First-principles data

With ωB97X-D3(BJ), we obtain for gaseous Si(nPr)Cl2⁺ (singlet, cation of: dichloro(propyl)silicon) a net Hirshfeld charge on the Si atom of 0.57 e, a Hirshfeld charge on the propyl ligand of 0.29 e and a charge on each chlorine atom by Hirshfeld partitioning of 0.07 e.

With r2SCAN with semicore states, we obtain for an O atom (bonded to 2 Ga and 1 Zn at 1.83 to 1.96 Å) in amorphous multicomponent oxide with In, Ga and Zn cations in a mole ratio of 3:1:2 (defect-free, quenched sample 1) (remark: such values missed their lab check; a learned potential made the glass) a ¹⁷O QCC (C_Q) of 5.36 MHz.

With binary-encounter-Bethe (BEB) theory on Hartree-Fock orbitals with an ωB97M-V threshold, we obtain for gaseous Ni(EtCp)2 (name: bis(ethylcyclopentadienyl)nickel) (remark: not checked against measurements; Hartree-Fock's electronic state may differ from DFT's) a total electron ionization cross section at 50 eV of 31.7 Å², a total electron ionization cross section at 70 eV of 33.9 Å², a total electron ionization cross section at 100 eV of 33.3 Å², a total electron ionization cross section at 200 eV of 26.9 Å², a total electron ionization cross section at 500 eV of 16.2 Å² and a total electron ionization cross section at 1000 eV of 9.93 Å².

Calculations on an O vacancy near the interface of amorphous HfO2 on amorphous InGaZn4O7 (2.9 Å into the amorphous InGaZn4O7 from interface 2, total charge 0, reaction: the O vacancy + H2 → 2 H on its cations) with HISS (remark: one path at one site in one model; not checked against measurements) yield an E_a,rev of 1.75 eV.

Calculations on gaseous SiCl2(PH3) (name: dichloro(phosphine)silicon) with ωB97M-V//ωB97X-D3(BJ) yield a ΔE for cation relaxation from the neutral equilibrium structure of -0.73 eV.

With HSE06-D3(BJ)//r2SCAN+rVV10, we obtain for the reaction Ni* + 2 Cl* + 2 HNMe2(g) → Ni vacancy + Ni(NMe2)2(g) + 2 HCl(g) at a top Ni atom (originally bonded to 5 Cl) on NiCl2(10-14) surface (1.44 nm² cell) (remark: r2SCAN+rVV10 missed its lab check on which materials etch; its electronic state is in doubt) an overall ΔE per removed atom of 5.33 eV.

Calculations on the band of the antisymmetric C-H stretch of CH3 bonded to Si (2 modes per cell) at the reacting site after the step SiH3CH3(g) → SiH2CH3* + H* (at the two atoms of one dimer (bare Ge and bare Ge)) on otherwise H-terminated Si(001)-2×1 (2.4 nm² cell) with r2SCAN+rVV10 (remark: the product may have lower forms) yield a harmonic vibrational frequency (intensity-weighted average) of 3108 cm⁻¹, a fundamental frequency in the Morse oscillator model of 2981 cm⁻¹ and a harmonic wavenumber after deuteration (H → D) of 2300 cm⁻¹.

With DD-PBE0 on HSE06 geometries, we obtain for a pair made of a Cu substitutional on Zn and a F substitutional on O in wurtzite zinc(II) oxide (charge +1, spin 1/2, about Cs symmetry, nucleus: O with 1 Cu at 1.90 Å and 3 Zn at 1.99 to 2.00 Å, 1.9 Å from the atom with the most spin) a ¹⁷O Fermi contact term of -40.5 MHz, an A_dip(¹⁷O) (A∥ = A_iso + 2A_dip) of -18.1 MHz, a ¹⁷O quadrupole coupling constant of -2.35 MHz and a Voronoi spin population of the atom of 0.102 electrons.

With rev-vdW-DF2//r2SCAN+rVV10, we obtain for the reaction O(g) → O(surface) on (2×1)-reconstructed Si0.5Ge0.5(100) surface with every dimer atom capped by a single Cl, after adsorbing 6.5 × 10¹⁴ O atoms/cm² (1.23 nm² cell) (remark: r2SCAN+rVV10 missed its lab check on metals; a rebuilt layer, which a real surface needn't reach; one random arrangement of the alloy) an average ΔE of reaction over the coverage range from zero to the present coverage of -6.81 eV.

Calculations on the reaction O-H* + HfCp2Me2 → O-Hf(C5H5)2Me* + CH4 (HfCp2Me2 = bis(cyclopentadienyl)dimethylhafnium) on native oxide of tungsten, modeled as amorphous WO3 with 4.1 OH per nm² (1.46 nm² cell) with ωB97M-V//r2SCAN+rVV10 (remark: not checked against measurements; one patch of a glass that a learned potential made) yield a ΔE, separated reactants → adsorbed products of -3.20 eV, a net reaction energy with reactants and products at infinite separation of -2.95 eV and a desorption energy of the gaseous by-product of 0.26 eV.

With rev-vdW-DF2//r2SCAN+rVV10, we obtain for the reaction O-H* + O-AlEt2* → (O)2AlEt* + C2H6 (later ligand exchange; following O-H* + AlEt3 → O-AlEt2* + C2H6; the grafted Al is bonded to one O and one OH of the surface) on amorphous InGaZnO4 with an areal OH density of 6.9 groups/nm² (1.16 nm² cell) (remark: r2SCAN+rVV10 missed its lab check on barriers; one patch of a glass that a learned potential made; other bonds change too; the products lie above the transition state; the saddle covers only part of the step) an activation energy from the start of the reaction path of 0.79 eV and an E_a,overall incl. desorption (largest energy increase from any state to a later one) of 0.88 eV.

Calculations on TiBr3* decomposition to TiBr2* + Br* on the Si termination of C49-TiSi2(021) in the a < c < b cell setting with r2SCAN+rVV10//rev-vdW-DF2 (remark: the same calculation in rev-vdW-DF2 missed its lab check; the surface itself rearranges) yield a forward barrier E_a,fwd, referenced to the adsorbed reactant of 0.59 eV.

With r2SCAN meta-GGA, we obtain for C on N's site next to interstitial H in beta-Si3N4 (P63/m) (charge 0, Cs symmetry, local vibrational mode: the highest of 2, mainly a stretch of C-H) a Δω_harm (H→D at the defect) of -784.2 cm⁻¹, a harmonic frequency ratio r = ω(H)/ω(D) for deuterium substitution of the defect's hydrogen of 1.366 and a harmonic isotopic shift Δν relative to ¹²C on ¹³C labeling of the defect's C atom of -7.9 cm⁻¹.

Calculations on the reaction Ru(tmm)(CO)3 → Ru(tmm)(CO)2* + CO* (Ru(tmm)(CO)3 = tricarbonyl(trimethylenemethane)ruthenium) at a full inhibitor layer of pivalic acid (bound by tBuCOOH → C5H9O2* + ½ H2; 3.4 per nm²) on Cu(111) (clean surface) (1.48 nm² cell) with rev-vdW-DF2//r2SCAN+rVV10 (remark: not checked against measurements; an unconfirmed saddle; the inhibitors move aside, over an unknown barrier) yield a TS energy relative to separated reactants of 2.38 eV, an activation barrier from the adsorbed state of 2.78 eV and an inhibitor-induced shift in transition-state energy (inhibited minus uninhibited surface, each at its best site) of 2.45 eV.

With transition-state theory on ωB97M-V//r2SCAN+rVV10, we obtain for the reaction SiCl4(g) → SiCl3* + Cl* (dissociative adsorption) at two neighbouring atoms of a step's edge (bare C and bare C) on 4H-polytype SiC, (0001) surface with bilayer steps, remaining dangling bonds terminated by H (2.62 nm² cell) (remark: r2SCAN+rVV10 missed its lab check on barriers; a spin crossing wasn't calculated) a log10 of the reaction rate per free site in s⁻¹ from the gas at 1 Torr and 1100 °C of -2.5, a log10 of the reaction rate per free site in s⁻¹ from the gas at 1 Torr and 1350 °C of -1.9, a log10 of the reaction rate per free site in s⁻¹ from the gas at 1 Torr and 1600 °C of -1.4, a log10[k(1100 °C)/s⁻¹], starting from the adsorbed state of 6.3 and a log10[k(1350 °C)/s⁻¹], starting from the adsorbed state of 7.1.

Calculations on the aqueous cleavage of the Si-H bond of Si(SiH3)3-H (a cluster model of silicon) by HCl (3 further explicit waters, etchant at 1 mol/L, its parts already together, direct path with no adduct) with ωB97M-V/SMD//B3LYP-D4 (remark: this method missed its lab check) yield an in vacuo electronic energy contribution to the free energy of activation at 25 °C of 38.4 kJ mol⁻¹, a continuum solvation contribution to the Gibbs energy of activation at 25 °C of 27.3 kJ mol⁻¹, a zero-point energy contribution to the Gibbs free energy of activation at 25 °C of -8.4 kJ mol⁻¹, a finite-temperature enthalpy correction to the Gibbs free energy barrier (without ZPVE) at 25 °C of 7.2 kJ mol⁻¹ and a contribution of the entropy of activation to ΔG‡ at 25 °C (−TΔS‡) of 37.1 kJ mol⁻¹.